First-principles data

formula & case & method & remark & fixed-geometry +3 → +2 level above the valence-band edge of 4H-SiC [eV] & relaxation energy after the vertical transition from charge +3 to +2 [eV] & ΔQ = (Σ m_i ΔR_i²)^½ between charge states +3 and +2 [amu^½ Å] \\
\hline
near-interfacial N atom occupying one Si site in a stack of SiO2 on the polar planes of 4H-SiC & 0.6 Å deep in 4H-SiC from interface 2, SiO2 on the (000-1) C face, 4-fold C-coordinated site & HSE06 hybrid DFT & one site in one model; one charge is only metastable; includes a wider rearrangement of the stack; its depth differs with its charge; this method missed its lab check; includes rebonding & 0.97 & 2.36 & 6.7 \\